DFT results

PBE+D3(BJ) gives CaBrCl (space group #10) (-1.2% biaxial strain parallel to (001)) an electron band mass of 0.79 m0. DFT-LDA predicts that HgBrI (space group #115) has a harmonic mean of the directional hole effective masses of 0.455 m0. DFT (PBEsol) predicts that Ge9Si7 (space group Pm) has an a-axis length of 6.787 Å, a length of lattice vector b of 3.927 Å, a c-axis lattice parameter of 12.87 Å, a mass density of 4.116 g/cm³, a mean nearest-neighbour distance of 2.385 Å and a lattice angle β of the conventional cell of 90.02 deg. DFT (PBE) predicts that Ag<sub>5</sub>CuSn<sub>2</sub> (space group #6) (-1% [010] uniaxial strain) has an electronic density of states near the Fermi level (within about 0.4 eV) of 0.261 states/eV per atom. r2SCAN meta-GGA gives Fe<sub>7</sub>Co (space group #229) (-1% biaxial strain parallel to (001)) an electronic density of states near the Fermi level (within about 0.2 eV) of 0.651 states/eV per atom, a DOS spin polarization near E<sub>F</sub> of -62.01 %, a highest spin magnetic moment among all atomic sites of 2.729 μ_B, an E<sub>strained</sub> − E<sub>unstrained</sub> of 1.421 meV/atom and an average in-plane stress (tensile positive) of -1.964 GPa. DFT (PBEsol) predicts that Sr<sub>2</sub>Pt<sub>5</sub>Zn<sub>5</sub> (space group #38) has an electronic density of states near the Fermi level (within about 0.4 eV) of 0.383 states/eV per atom. DFT (PBEsol) gives fcc Rh an electronic density of states near the Fermi level (within about 0.2 eV) of 1.282 states/eV per atom, an average v<sub>F</sub> of 6.204 10⁵ m/s, a Hill shear modulus of 177.3 GPa, a polycrystalline Young's modulus (Hill) of 443.9 GPa, an elastic stiffness constant C<sub>11</sub> of 475.2 GPa and an elastic stiffness constant C<sub>12</sub> of 208.8 GPa. Measurements on it find a shear modulus of 147.1 GPa (fcc), a Young's modulus of 386 GPa (293 K, 99% purity), a C11 of 413 GPa (single crystal) and a C12 of 194 GPa (fcc, 300 K). DFT (PBE) predicts that InAlO<sub>3</sub> (space group #161) has a static dielectric constant κ of 14.2. PET-OMat-S (machine-learned potential) gives In5AlP6 (space group Immm) a minimum optical phonon frequency ω<sub>min</sub> at the Γ point (imaginary modes negative) of -105.8 cm⁻¹. PET-MAD-S 1.6 (machine-learned potential) predicts that ordered InP<sub>0.25</sub>Sb<sub>0.75</sub> (space group #115) has a formation enthalpy of -0.24 eV atom⁻¹. rev-vdW-DF2 predicts that Sc2Ge2Te5 (space group P-3m1) (at 6 GPa) has a cell volume per atom of 25.4 Å³ per atom. DFT-LDA predicts that ordered Si<sub>0.5</sub>Sn<sub>0.5</sub> (space group #6) (remark: doubtful) has an electronic density of states near the Fermi level (within about 0.2 eV) of 0.044 states/eV per atom.